BaSrZnSe3 [Pnma, orthorhombic] | r²SCAN+rVV10 | modulus of the strontium nuclear quadrupole coupling e²Qq/h: 14.5 MHz | highest pure quadrupole resonance frequency of strontium: 2.31 MHz | EFG tensor eigenvalue V_zz for Zn: -1.78 ×10²¹ V/m² | Zn quadrupolar asymmetry parameter η_Q: 0.31 | modulus of the zinc nuclear quadrupole coupling e²Qq/h: 5.26 MHz | highest pure quadrupole resonance frequency of zinc: 1.55 MHz
Ti3CuGa2 [Cmmm, orthorhombic] | DFT (r2SCAN) | modulus of the gallium nuclear quadrupole coupling e²Qq/h: 28.8 MHz | highest pure quadrupole resonance frequency of gallium: 14.4 MHz
BaSrVF6 [P-31c, trigonal] | r²SCAN+U | modulus of the strontium nuclear quadrupole coupling e²Qq/h: 49.0 MHz | highest pure quadrupole resonance frequency of strontium: 8.17 MHz | EFG tensor eigenvalue V_zz for V: 0.14 ×10²¹ V/m² | V quadrupolar asymmetry parameter η_Q: 0.00 | modulus of the vanadium nuclear quadrupole coupling e²Qq/h: 0.177 MHz | highest pure quadrupole resonance frequency of vanadium: 0.038 MHz
Ca2MgRh4Sb3 [P-4m2, tetragonal] | DFT (r2SCAN) | modulus of the magnesium nuclear quadrupole coupling e²Qq/h: 1.20 MHz | highest pure quadrupole resonance frequency of magnesium: 0.360 MHz
RbAg2PSe2S2 [C2, monoclinic] | r²SCAN+rVV10 | modulus of the sulfur nuclear quadrupole coupling e²Qq/h: 31.0 MHz | highest pure quadrupole resonance frequency of sulfur: 16.3 MHz
ScGaAl [Pnma, orthorhombic] | DFT (r2SCAN) | modulus of the gallium nuclear quadrupole coupling e²Qq/h: 22.5 MHz | highest pure quadrupole resonance frequency of gallium: 11.3 MHz | EFG tensor eigenvalue V_zz for Al: 1.13 ×10²¹ V/m² | Al quadrupolar asymmetry parameter η_Q: 0.55 | modulus of the aluminum nuclear quadrupole coupling e²Qq/h: 4.00 MHz | highest pure quadrupole resonance frequency of aluminum: 1.14 MHz
Cs2AgNbS4 [Fddd, orthorhombic] | r²SCAN+rVV10 | modulus of the sulfur nuclear quadrupole coupling e²Qq/h: 7.47 MHz | highest pure quadrupole resonance frequency of sulfur: 3.83 MHz
C9H8OS [P212121] | r²SCAN+rVV10 | modulus of the sulfur nuclear quadrupole coupling e²Qq/h: 31.8 MHz | highest pure quadrupole resonance frequency of sulfur: 16.1 MHz
SrNiRhGa2 [I-4m2] | DFT (r2SCAN) | modulus of the nickel nuclear quadrupole coupling e²Qq/h: 4.09 MHz | highest pure quadrupole resonance frequency of nickel: 2.04 MHz | EFG tensor eigenvalue V_zz for Rh: 0.78 ×10²¹ V/m² | Rh quadrupolar asymmetry parameter η_Q: 0.00 | EFG tensor eigenvalue V_zz for Ga: -2.97 ×10²¹ V/m² | Ga quadrupolar asymmetry parameter η_Q: 0.84
Zr2PdGa [P4/mmm, tetragonal] | DFT (r2SCAN) | modulus of the palladium nuclear quadrupole coupling e²Qq/h: 65.4 MHz | highest pure quadrupole resonance frequency of palladium: 19.6 MHz | EFG tensor eigenvalue V_zz for Ga: -6.57 ×10²¹ V/m² | Ga quadrupolar asymmetry parameter η_Q: 0.00 | modulus of the gallium nuclear quadrupole coupling e²Qq/h: 27.2 MHz | highest pure quadrupole resonance frequency of gallium: 13.6 MHz
LaNiGe3 [Cmmm, orthorhombic] | DFT (r2SCAN) | modulus of the nickel nuclear quadrupole coupling e²Qq/h: 18.1 MHz | highest pure quadrupole resonance frequency of nickel: 9.05 MHz
Sr5Ga2Bi [I4/mcm, tetragonal] | DFT (r2SCAN) | modulus of the bismuth nuclear quadrupole coupling e²Qq/h: 65.7 MHz | highest pure quadrupole resonance frequency of bismuth: 11.0 MHz